Within HSE06 hybrid DFT, As on Se's site in As2Se3 (P-1) (site 2i at 0.23 0.38 0.24) is found to have a donor level (0/+) above E_v of 0.59 eV, a donor level (0/+) below E_c of 1.32 eV, an acceptor level (-/0) above E_v of 0.98 eV and an acceptor level (-/0) below E_c of 0.93 eV.
Within HSE06 hybrid DFT, Sn_In in indium aluminum telluride (InAlTe3) (Cc, monoclinic) is found to have a donor level (0/+) above E_v of 0.88 eV, a donor level (0/+) below E_c of 0.73 eV, an acceptor level (-/0) above E_v of 1.03 eV and an acceptor level (-/0) below E_c of 0.57 eV.
Within r2SCAN+rVV10, a (001)-oriented surface of KSb2Se4 (P-1, triclinic) (terminated by Sb over Se) is found to have a Sb surface-atom displacement along the outward normal, referenced to the slab center of -0.29 Å.
Within r2SCAN meta-GGA, a (01-11)-oriented surface of Ho2O2S (P-3m1, trigonal) (terminated by O over Ho) is found to have an O surface-atom displacement along the outward normal, referenced to the slab center of -0.14 Å.
Within r2SCAN meta-GGA, the (110) surface of Cr3Ga (Pm-3n) (ending in 2 Ga over 2 Cr) is found to have a work function Φ of 4.5 eV.
Within r2SCAN with HSE06 band edges, Va_La in weberite-type La3TaO7 (4a site, fractional coordinates 0, 0, 0, growth limit where the defect forms most readily) (remark: By its imaginary polar vibration the perfect crystal would distort at 0 K, and these numbers are for the undistorted form) is found to have a formation energy with the Fermi level at midgap of 0.58 eV.
Within HSE06 hybrid DFT, Ba_Hf in monoclinic HfO2 (remark: shallow levels aren't counted) is found to have a most negative thermodynamically stable charge state of -2 e.
A random alloy of Ag2.25Cu0.75AsS4 (Pmn2_1, orthorhombic) was studied in HSE06 hybrid DFT, where its calculated E_g equals 1.3 eV.